Q: What does HSE06 on r²SCAN geometries give for an In atom (bonded to 6 O; 3.33 Å from the defect) at an O vacancy with one H 2.5 Å away (charge -1; as H on metal; the missing O was bonded to 3 In and 1 Ga; the metals nearest to the vacant site are Ga at 1.6 Å, In at 2.1 Å, In at 2.2 Å, In at 2.4 Å and In at 3.6 Å) in amorphous indium gallium zinc oxide with an atomic ratio of In:Ga:Zn = 10:1:1 (remark: such values missed their lab check, which had only other elements; a learned potential made the glass; the structure isn't a minimum in HSE06; metals trap two of the electrons, and in HSE06 such forms are almost never as stable as charge +1)?
A: The quadrupole coupling C_Q of ¹¹⁵In is -400 MHz.

Task: estimate the harmonic transition-state theory on RPBE//rev-vdW-DF2 result for the reaction hfac* + H2O* → Hhfac* + OH* on Rh(100) (Hhfac: hexafluoroacetylacetone (enol), hfac: hexafluoroacetylacetonate) (remark: a lower minimum lies just before the saddle).
Answer: log10 of the forward rate constant in s⁻¹ (200 °C, per site at unit coverages) 8.7, log10 of the forward rate constant in s⁻¹ (300 °C, per site at unit coverages) 9.0 and log10 of the forward rate constant in s⁻¹ (400 °C, per site at unit coverages) 9.2

Task: estimate the HSE result for a pair made of Sc at the Hf position and F at the O position in monoclinic hafnia in P21/c (charge -1, spin 1/2, on the O site with 3 Hf at a mean 2.08 Å, about C1 symmetry, nucleus: Hf with 7 O at 2.07 to 2.24 Å, 3.22 Å from the atom with the most spin).
Answer: net spin on the atom (in its Voronoi cell) 0.159 electrons, net s spin on the atom (in its PAW sphere) 0.001 electrons, net p spin on the atom (in its PAW sphere) 0.002 electrons and net d spin on the atom (in its PAW sphere) 0.132 electrons

Q: What does RPBE//r²SCAN+rVV10 give for the reaction Zr(CF3COO)4* → Zr vacancy + Zr(CF3COO)4(g) at a top Zr atom (originally bonded to 6 F; already out on the surface, 6.4 Å from its lattice site) on fluorinated (-111) surface of monoclinic ZrO2 with 18.0 F atoms per nm² (after surface restructuring, in a cell of 1.33 nm²) (remark: not checked against measurements; crowded by its periodic images; includes a rearrangement of the surface; the surface has many rebuilt forms, and lower ones may exist; the surface is metastable, as it has a lower form)?
A: The desorption energy of the etch product is 0.04 eV.

Task: estimate the HSE06 on r²SCAN geometries result for a Ga atom (bonded to 5 O; 3.41 Å from the defect) at an O vacancy (charge +2; the missing O was bonded to 1 In and 2 Ga; nearest metals In at 1.9 Å, Ga at 2.2 Å, Ga at 2.7 Å, Ga at 3.4 Å and Ga at 3.5 Å) in amorphous indium gallium zinc oxide with an atomic ratio of In:Ga:Zn = 3:2:1 (remark: such values missed their lab check; a learned potential made the glass; includes a lasting rearrangement of the glass).
Answer: quadrupole coupling C_Q of ⁷¹Ga -20.1 MHz

Task: estimate the LAK on r²SCAN geometries result for a Zn atom (bonded to 4 O; 3.71 Å from the defect) at interstitial H (charge -1; as a hydroxyl; nearest metals In at 2.6 Å, In at 2.7 Å, In at 2.7 Å, In at 3.0 Å and In at 3.1 Å) in a-In-Zn-O (cation ratio In:Zn = 5:1) (remark: such values missed their lab check; a learned potential made the glass; it may ionize in a larger cell; metals trap two of the electrons, and in HSE06 such forms are almost never as stable as charge +1; includes a lasting rearrangement of the glass).
Answer: quadrupole coupling C_Q of ⁶⁷Zn -14.6 MHz

Task: estimate the r²SCAN result for one bromine atom introduced into the amorphous TaN structure (in one cell, at the highest saddle of the easiest endless path, with nearby atoms N 2.36, Ta 2.36, Ta 2.50, Ta 2.83, Ta 2.87 Å away, without zero-point energy) (remark: not checked against measurements; a saddle's energy may be too low, if the glass itself settled; for H in metallic glasses such barriers are mostly above the measured ones; a learned potential made the glass).
Answer: activation energy of permeation (per atom, from Br2 gas) 6.10 eV and activation energy of diffusion 6.04 eV

Q: What does PBEsol ΔSCF on r²SCAN+rVV10 geometries give for a surface O atom (bonded to 3 Ir, and to B of the adsorbate; level with the adsorbate-free surface's top heavy atom) beside intact adsorbed BMe3 on Ir(111), with a quarter layer of O in fcc hollows (2×2) (coverage 0.98 per nm²) (remark: its lab check passed, but had no case like this)?
A: The core-level O 1s binding energy (from the Fermi level, calibrated to one measured line) is 530.99 eV.

Q: What does HSE give for an N dangling bond (backed by three Ga) with S in place of the N near the interface of SiO2 on the polar faces of GaN (1.1 Å into the GaN from interface 2, the N face, (000-1), of GaN against SiO2) (remark: one site in one model; a metastable level; this method missed its lab check)?
A: The transition level above valence band of GaN (+1/0) is 0.55 eV.

Task: estimate the HSE06-D3(BJ)//r²SCAN+rVV10 result for the etch step *OH + *OH → *O + H2O(g) (H2O forming from OH and a neighbouring OH; once the site has reacted with 2 HF) on pristine α-Al2O3(1-102) (A_cell = 1.22 nm²) (remark: not checked against measurements; the initial surface may have a lower form; the product is barely a minimum).
Answer: reverse barrier (from the adsorbed products) 0.03 eV

Task: estimate the DD-r²SCAN result for a pair made of a vacancy on the N sublattice and Hf at the Si position in beta-silicon nitride (on N bonded to 3 Si at 1.73 Å on average, magnetization 0 μB per cell at charge -1 and 1 μB per cell at charge -2, not the lowest-energy form at charge -2) (remark: such values missed their lab check).
Answer: vertical emission energy if radiative (electron capture at charge -1) 0.69 eV, vertical photoionization energy (electron release from charge -2) 2.06 eV, vertical emission energy if radiative (hole capture at charge -2) 4.89 eV and vertical photoionization energy (hole release from charge -1) 6.26 eV

Q: What does DD-PBE0 on HSE06 geometries give for a pair made of Zn at the Ga position and Sc at the Ga position in hexagonal gallium nitride (charge 0, spin 1/2, about Cs symmetry, nucleus: N with 3 Ga at 1.95 Å and 1 Zn at 2.22 Å, with the most spin)?
A: The isotropic ¹⁴N hyperfine coupling a is 19.0 MHz, the axial ¹⁴N hyperfine coupling b (A∥ = a + 2b) is 24.8 MHz, the quadrupole coupling eQVzz/h of ¹⁴N is 3.32 MHz and the net spin on the atom (in its Voronoi cell) is 0.512 electrons.